Computed values

the gas-phase reaction SiCl2(NH3) → SiCl2 + NH3
functional: ωB97M-V//PBE0-D3(BJ)
remark: not checked against measurements
DH_298 (bond dissociation enthalpy): 86.0 kJ/mol
reaction Gibbs free energy at 298 K and 1 bar: 45 kJ/mol
reaction Gibbs free energy at 500 K and 1 bar: 16 kJ/mol
reaction Gibbs free energy at 700 K and 1 bar: -11 kJ/mol

gas-phase reaction WOF4(NHMe2) → WOF4 + HNMe2
functional: r²SCAN-D4//PBE0-D3(BJ)
remark: this method missed its lab check
DH_298 (bond dissociation enthalpy): 114.9 kJ/mol